First-principles data

| crystal | space group | case | method | remark | result |
|---|---|---|---|---|---|
| HfO2 | Pca21 | Al on Hf's site next to N on O's site, charge +1, spin 1/2, on the O site with 3 Hf at a mean 2.10 Å, about C1 symmetry, nucleus: Hf with 7 O at 2.05 to 2.27 Å, 3.06 Å from the atom with the most spin | HSE06 hybrid DFT | the electron may be partly the host's own | N↑ − N↓ in the atom's Voronoi cell 0.008 electrons; s-orbital spin population in the atom's PAW sphere 0.001 electrons; p contribution to the site's PAW-sphere spin magnetisation 0.001 electrons; d-projected spin magnetization within the atom's PAW sphere 0.006 electrons |
| 4H-carborundum | - | Ga–Cl defect pair (Ga$_{\mathrm{Si}}$–Cl$_{\mathrm{C}}$), 4H polytype, charge +1, spin 1/2, on the hexagonal site of C and the hexagonal site of Si, about Cs symmetry, nucleus: Si with 3 C at 1.83 Å, 1 Cl at 2.47 Å and 3 Si at 2.62 to 2.63 Å, with the most spin | DD-PBE0 on HSE06 geometries | - | N↑ − N↓ in the atom's Voronoi cell 0.299 electrons |